Calculated properties

With r²SCAN, we obtain for a (210)-oriented monoclinic CoNiB$_2$ surface (P2$_1$/m) (remark: on (210), N next to B and Ni, H to B and Co) an energy of dissociatively adsorbed NH$_3$ with adjacent fragments, using the r²SCAN functional of -0.93 eV.
With r²SCAN, we obtain for a (010)-oriented orthorhombic Th$_4$Ge$_3$Bi surface (Cmcm) (remark: on (010), next to Th) an energy of dissociatively adsorbed NH$_3$ with adjacent fragments, using the r²SCAN functional of 0.09 eV.
Calculations on a (112)-oriented orthorhombic Mn$_2$CoSn surface (Imm2) with r²SCAN (remark: on the second side of (112), nearest to Co and Mn) yield an energy of dissociatively adsorbed NH$_3$ with adjacent fragments, using the r²SCAN functional of -1.16 eV.
Calculations on a (101)-oriented orthorhombic YCu$_6$Ga$_6$ surface (Immm) with r²SCAN (remark: on the YCu2Ga2 side of (101), N next to Ga and Y, H to Cu and Y) yield an energy of dissociatively adsorbed NH$_3$ with adjacent fragments, using the r²SCAN functional of -1.09 eV.
Calculations on a (101)-oriented tetragonal TiMnFe$_2$Ni$_4$Sb$_4$ surface (P$\bar{4}$2m) with r²SCAN (remark: on the TiFeNi2Sb2 side of (101), next to Ni and Ti) yield an energy of dissociatively adsorbed NH$_3$ with adjacent fragments, using the r²SCAN functional of -2.18 eV.
With r²SCAN, we obtain for a (101)-oriented orthorhombic LuNiSn surface (Pnma) (remark: on (101), next to Lu and Ni) an energy of dissociatively adsorbed NH$_3$ with adjacent fragments, using the r²SCAN functional of -2.32 eV.
Calculations on a (01$\bar{1}$2)-oriented rhombohedral LiWO$_3$ surface (R3c) with r²SCAN (remark: on the O side of (01−12), nearest to W) yield an energy of dissociatively adsorbed NH$_3$ with adjacent fragments, using the r²SCAN functional of -2.04 eV.
Calculations on a (001)-oriented monoclinic TiNi$_{14}$Si surface (C2/m) with r²SCAN (remark: on the TiNi8Si3 side of (001), next to Ni and Ti) yield an energy of dissociatively adsorbed NH$_3$ with adjacent fragments, using the r²SCAN functional of -1.72 eV.
Calculations on a (010)-oriented orthorhombic CaEu$_4$C$_3$P$_2$ surface (Pnma) with r²SCAN (remark: on (010), N next to Eu, H to P) yield an energy of dissociatively adsorbed NH$_3$ with adjacent fragments, using the r²SCAN functional of -1.08 eV.
Calculations on a (112)-oriented tetragonal Ba$_5$Ge$_3$O surface (P4/ncc) with r²SCAN (remark: on (112), N next to Ba, H to O) yield an energy of dissociatively adsorbed NH$_3$ with adjacent fragments, using the r²SCAN functional of -0.49 eV.
With r²SCAN, we obtain for a (131)-oriented monoclinic Sc$_6$Ge$_2$CSe$_3$ surface (C2/m) (remark: on (131), N next to Sc, H to C) an energy of dissociatively adsorbed NH$_3$ with adjacent fragments, using the r²SCAN functional of -1.00 eV.
With r²SCAN, we obtain for a (110)-oriented cubic Sm$_3$Ni$_3$Sb$_4$ surface (I$\bar{4}$3d) (remark: on (110), nearest to Ni and Sm) an energy of dissociatively adsorbed NH$_3$ with adjacent fragments, using the r²SCAN functional of -0.82 eV.
With r²SCAN, we obtain for a (010)-oriented orthorhombic TiW$_2$Cr$_2$Co$_5$Ge$_5$ surface (Imm2) (remark: on (010), N next to Co and Cr, H to Cr and Ge) an energy of dissociatively adsorbed NH$_3$ with adjacent fragments, using the r²SCAN functional of -1.39 eV.
Calculations on a (210)-oriented orthorhombic cobalt monoboride surface (Pnma) with r²SCAN (remark: on (210), next to B and Co) yield an energy of dissociatively adsorbed NH$_3$ with adjacent fragments, using the r²SCAN functional of -1.22 eV.
With r²SCAN, we obtain for the (101) surface of CaAgGe (Pnma) (remark: on (101), N next to Ca, H to Ge) an energy of dissociatively adsorbed NH$_3$ with adjacent fragments, using the r²SCAN functional of -0.19 eV.
With r²SCAN, we obtain for the (001) surface of LaCuGeN (P4/nmm) (remark: on (001), nearest to La and N) an energy of dissociatively adsorbed NH$_3$ with adjacent fragments, using the r²SCAN functional of -0.95 eV.